Simulation summary

r²SCAN run on InCu (space group P6_3/mmc), at 10 GPa finished: lattice constant a = 4.050 angstrom, c-axis lattice parameter = 4.767 angstrom, volumetric mass density = 8.747 g cm⁻³, avg. NN distance r_NN = 2.504 angstrom, d_min(Cu–first shell) = 2.384 angstrom, first-shell Cu bond distance (max.) = 2.625 angstrom
GGA-PBEsol run on MgTeO4 (space group I-4) finished: average volume per atom = 22.0 Å³/atom
HSE run on scheelite-type calcium selenate finished: computed VBM–CBM gap = 5.63 eV
rev-vdW-DF2 run on BaCdGaGe2 (space group I-4m2) (remark: doubtful: it includes the strain energy of another functional's geometry) finished: formation energy = -0.35 eV atom⁻¹
GGA-PBEsol run on HfC2 (space group P6/mmm) finished: formation energy = 0.71 eV atom⁻¹
MVS run on Mg2ZnCd3Se2Te4 (space group C2) finished: conduction-band effective mass = 0.20 m₀
PBEsol+U run on Ba3ZnO4 (space group Cmmm) finished: computed VBM–CBM gap = 1.26 eV
PBEsol+D3 run on PH2F3 (space group Cmcm), at 0.5 GPa (remark: without LO-TO splitting) finished: highest-frequency Γ mode without LO–TO splitting = 2555 cm⁻¹
GGA-PBEsol run on SrMgGaGe2 (space group I-4m2) finished: lowest zone-centre optic mode frequency (negative when imaginary) = 85.00 cm⁻¹, phonon-limited basal-plane resistivity at 300 K = 59.37 μΩ·cm, e-ph resistivity at 300 K (I ∥ c) = 15.62 μΩ·cm, λ_ep = 0.564, electron mean free path λ (300 K) = 6.158 nm
HSE run on ZrMo2CN2 (space group I4mm) (remark: doubtful: it includes the strain energy of another functional's geometry) finished: formation energy = -0.55 eV atom⁻¹
HSE run on CuAu2Zn (space group P4/mmm) finished: average volume per atom = 15.3 Å³/atom
HSE run on Be2Zn2Se3S (space group Cm) (remark: doubtful: it includes the strain energy of another functional's geometry) finished: excess enthalpy over a mechanical mixture of Cm BeZnSe2 and Cm BeZnS2 = 13.83 meV per atom
GGA-PBEsol run on Ca2ZnNi2 (space group Immm), -0.8% biaxial strain in the (100) plane finished: average volume per atom = 18.3 Å³/atom
r²SCAN run on BaSrS2O6 (space group R-3), on the lattice of BaSrSe2O6 finished: computed lowest direct bandgap = 4.968 eV
MACE-MPA-0 (machine-learned potential) run on LaRh2B2O (space group I4/mmm) (remark: without LO-TO splitting) finished: highest-frequency Γ mode without LO–TO splitting = 629 cm⁻¹
r²SCAN run on Y4AsP2Te (space group Cmmm) (remark: without LO-TO splitting) finished: highest-frequency Γ mode without LO–TO splitting = 272 cm⁻¹
r²SCAN run on ZnN6 (space group C2) (remark: doubtful: two programs disagree under PBEsol) finished: c-axis lattice parameter = 7.189 angstrom
AM05 run on V3B4 (space group Immm) finished: computed VBM–CBM gap = 0.00 eV
GGA-PBEsol run on YTaAs (space group I4/mmm) (remark: doubtful) finished: density of states N(E) averaged over approximately E_F ± 0.4 eV = 0.605 states/eV per atom
HSE run on Ca2Au (space group Cmce), +1% uniaxial strain along [100] finished: average volume per atom = 34.6 Å³/atom
r²SCAN run on CdSe (cadmium selenide) (space group R3m), -2% uniaxial strain along [1-100] finished: lowest zone-centre optic mode frequency (negative when imaginary) = 23.56 cm⁻¹
GGA-PBEsol run on B33 ZrAl (remark: without LO-TO splitting) finished: highest-frequency Γ mode without LO–TO splitting = 391 cm⁻¹
LDA run on CdAg3 (space group P-6m2) (remark: doubtful) finished: mean Fermi speed = 11.68 10⁵ m/s
MACE-MPA-0 (machine-learned potential) run on CaLaNi (space group I4mm) finished: average volume per atom = 28.6 Å³/atom
HSE run on W (tungsten) (space group Pm-3n) finished: density of states N(E) averaged over approximately E_F ± 0.2 eV = 0.261 states/eV per atom
r2SCAN+rVV10 run on W2SSe3 (space group P-3m1) finished: formation energy = -0.42 eV atom⁻¹
LDA run on LuCoIrGe2 (space group I-4m2), on the lattice of LaCoIrGe2 finished: density of states N(E) averaged over approximately E_F ± 0.2 eV = 0.509 states/eV per atom
rSCAN run on MoPtAl2 (space group P4/mmm), -2% biaxial strain in the (001) plane finished: density of states N(E) averaged over approximately E_F ± 0.2 eV = 0.720 states/eV per atom, mean Fermi speed = 2.978 10⁵ m/s, strain energy = 3.044 meV per atom, mean biaxial stress (tension positive) = -1.779 GPa
HSE run on La2ZnCu (space group Amm2) finished: computed VBM–CBM gap = 0.00 eV
r2SCAN+D3(BJ) run on SiH3I (space group Pmn2_1), at 1.5 GPa finished: computed VBM–CBM gap = 3.28 eV
PBEsol+SOC run on MnAu2 (space group Immm) finished: net spin moment = 1.33 μB/atom [measured: MnAu2 (tetragonal, I4/mmm): saturation moment per atom = 1.16 μB (in a saturating field, field-induced ferromagnetic state, extrapolated to infinite field and 0 K, magnetization)]
GGA-PBEsol run on Ni2CuSn (space group I4/mmm), +2% biaxial strain in the (001) plane, other dimensions held finished: lowest zone-centre optic mode frequency (negative when imaginary) = 137.5 cm⁻¹